KAgPaTe3 [Cmcm] was studied in r²SCAN+rVV10, where its m*_DOS (electrons) equals 8.7 mₑ, its conduction band effective density of states N_c at 300 K equals 6.4e+20 cm⁻³, its separation between the lowest conduction band and the next one of the same spin equals 0.00 eV, its hole density-of-states effective mass equals 25 mₑ, its N_V (300 K) equals 3.1e+21 cm⁻³ and its spacing between the uppermost valence band and the next one of like spin equals 0.00 eV.
Within r²SCAN+rVV10, BaTe3S6 [Cmc2_1] is found to have a m*_DOS (electrons) of 1.1 mₑ, a conduction band effective density of states N_c at 300 K of 2.8e+19 cm⁻³, an energy distance from the lowest conduction band to the next of 0.13 eV, a hole mass of 0.55 mₑ, a hole density-of-states effective mass of 1.1 mₑ and a N_V (300 K) of 2.8e+19 cm⁻³.
Within r2SCAN meta-GGA, NaNb2O4(AsO4) [P2_1/c] is found to have a m*_DOS (electrons) of 6.7 mₑ, a conduction band effective density of states N_c at 300 K of 4.4e+20 cm⁻³, an energy distance from the lowest conduction band to the next of 0.00 eV, a hole mass of 7.1 mₑ, a hole density-of-states effective mass of 8.5 mₑ and a N_V (300 K) of 6.2e+20 cm⁻³.
Within r2SCAN meta-GGA, KTlO2 [R-3m] is found to have a m*_DOS (electrons) of 0.33 mₑ, a conduction band effective density of states N_c at 300 K of 4.7e+18 cm⁻³, an energy distance from the lowest conduction band to the next of 4.41 eV, a hole mass of 2.0 mₑ, a hole density-of-states effective mass of 7.4 mₑ and a N_V (300 K) of 5e+20 cm⁻³.